Simulation summary

When In₂NAs (P-4m2) is calculated with PBEsol, the lowest optical phonon frequency at Γ (imaginary shown as negative) is 72.04 1/cm. When Ni₂HgSn (P6mm) is calculated with PET-OMat-S (machine-learned potential), the lowest optical phonon frequency at Γ (imaginary shown as negative) is 39.84 1/cm. We ran PBEsol on Cd₂ZnTe₃ (I-4m2) (-1% strain applied along the [001] axis) and found that its lowest optical phonon frequency at Γ (imaginary shown as negative) is 29.47 1/cm. We ran PBE on cubic tungstic oxide (-3% strain along the [110] axis, no transverse cell relaxation) and found that its lowest optical phonon frequency at Γ (imaginary shown as negative) is -328.3 1/cm. When Sb4S3Te3 (C2/m) is calculated with SevenNet-0+D3(BJ) (machine-learned potential), the lowest optical phonon frequency at Γ (imaginary shown as negative) is -89.00 1/cm. When TaNbN2 (P-6m2) is calculated with r2SCAN, the lowest optical phonon frequency at Γ (imaginary shown as negative) is 149.3 1/cm. We ran PBEsol on LiNO3 (R-3c) (+2.25% uniaxial strain along [11-20], other dimensions held) and found that its lowest optical phonon frequency at Γ (imaginary shown as negative) is 122.0 1/cm, its relative permittivity ε_r (electronic contribution, averaged over directions) is 2.683 and its orientationally averaged refractive index in the long-wavelength limit is 1.638. As measured, unstrained LiNO3 (R-3c) has a refractive index of 1.435 (at 589 nm, along c). We ran PBE+D3(BJ) on TiPtS₂Se₂ (P2/m) and found that its lowest optical phonon frequency at Γ (imaginary shown as negative) is -199.5 1/cm. When an isolated sheet of WSSe is calculated with PET-OMat-S (machine-learned potential), the lowest optical phonon frequency at Γ (imaginary shown as negative) is 197.1 1/cm. When hexagonal close-packed aluminium is calculated with LDA, the lowest optical phonon frequency at Γ (imaginary shown as negative) is 154.3 1/cm. When TiO2 (P42/mnm) (on the lattice of GeO2) is calculated with PBE, the lowest optical phonon frequency at Γ (imaginary shown as negative) is 15.24 1/cm, the relative permittivity ε_r (electronic contribution, averaged over directions) is 7.799 and the orientationally averaged refractive index in the long-wavelength limit is 2.793. Experimentally, unstrained TiO2 (rutile, P42/mnm) has an electronic permittivity of 7.37 (weighted mean over directions) and a refractive index of 2.6 (single crystal, at 1000 nm). When GaAlSb₂ (R3m) is calculated with PET-OMAD-S (machine-learned potential), the lowest optical phonon frequency at Γ (imaginary shown as negative) is 46.75 1/cm.